We ran r²SCAN on AlMnNi6 (No. 123) and found that its electronic density of states near the Fermi level (within about 0.2 eV) is 0.549 states/eV per atom, its electron spin polarization in an energy window around EF is -24.43 % and its maximum site-projected spin moment is 3.645 μ_B. We ran GGA-PBEsol on CuO2Zn (No. 115) and found that its electronic density of states near the Fermi level (within about 0.2 eV) is 0.593 states/eV per atom. When CoFeMnNi5 (No. 25) is calculated with WC, the electronic density of states near the Fermi level (within about 0.2 eV) is 0.774 states/eV per atom, the electron spin polarization in an energy window around EF is -21.33 % and the maximum site-projected spin moment is 3.014 μ_B. When NdAlSi (I41md) (+3% biaxial strain in the (001) plane, other dimensions held) is calculated with GGA-PBE, the electronic density of states near the Fermi level (within about 0.2 eV) is 1.440 states/eV per atom, the electron spin polarization in an energy window around EF is 76.80 %, the maximum site-projected spin moment is 3.083 μ_B, the strain energy is 17.86 meV per atom and the mean in-plane normal stress in the tension-positive convention is 3.983 GPa. We ran GGA-PBEsol on a 2D sheet of tantalum diselenide (TaSe2) and found that its electronic density of states near the Fermi level (within about 0.2 eV) is 0.810 states/eV per atom. We ran GGA-PBEsol on ClMn2N (No. 156) (FM) and found that its electronic density of states near the Fermi level (within about 0.2 eV) is 0.798 states/eV per atom, its ⟨vF⟩ is 1.883 10⁵ m/s, its electron spin polarization in an energy window around EF is 62.78 % and its maximum site-projected spin moment is 2.481 μ_B. We ran PBE+D3 on fcc elemental silver (remark: doubtful) and found that its electronic density of states near the Fermi level (within about 0.2 eV) is 0.264 states/eV per atom. When L10 GaTi is calculated with GGA-PBEsol, the electronic density of states near the Fermi level (within about 0.2 eV) is 0.706 states/eV per atom, the ⟨vF⟩ is 4.179 10⁵ m/s, the modulus of rigidity (Hill average) is 76.48 GPa, the modulus of elasticity (Hill average) is 191.8 GPa, the single-crystal elastic constant C11 is 215.0 GPa and the single-crystal elastic constant C12 is 72.81 GPa. When BiInNi2 (No. 99) (at 12 gigapascals) is calculated with r²SCAN, the electronic density of states near the Fermi level (within about 0.2 eV) is 0.371 states/eV per atom and the ⟨vF⟩ is 5.920 10⁵ m/s. When a 2D sheet of molybdenum ditelluride (MoTe2) (under an in-plane biaxial strain of -3%) is calculated with GGA-PBE, the electronic density of states near the Fermi level (within about 0.2 eV) is 0.297 states/eV per atom, the strain energy is 24.47 meV per atom and the mean normal membrane stress (tension positive) is -3.822 N/m. When ZrTi2VSi4 (Pmmm) is calculated with LDA, the electronic density of states near the Fermi level (within about 0.2 eV) is 0.581 states/eV per atom. We ran GGA-PBEsol on Ge3Ni3PdSi (No. 6) (shear strain of +3.38% between the [001] and [010] directions) and found that its electronic density of states near the Fermi level (within about 0.2 eV) is 0.311 states/eV per atom, its strain energy is 3.776 meV per atom and its shear stress is 2.655 GPa.